First-principles data

When the Cr-Au compound CrAu5 in C2/m, #12 (-2% strain applied along the [001] axis) is calculated with BEEF-vdW, the magnetization M is 0.00 Bohr magnetons per atom.
When MoSe2 in Pa-3 is calculated with hybrid DFT (HSE06), the magnetization M is 0.68 Bohr magnetons per atom.
When VTi2Si2C5 in P3m1, #156 is calculated with hybrid DFT (HSE06), the magnetization M is 0.09 Bohr magnetons per atom.
When the Mn-Ir-Ga compound MnIr3Ga4 in Im-3m, #229 is calculated with DFT (LDA) (remark: not the ground state), the magnetization M is 0.13 Bohr magnetons per atom.